DFT results

MgInGaTe4 (space group I-4) by r2SCAN meta-GGA -> directionally averaged hole effective mass (harmonic mean) 0.300 m₀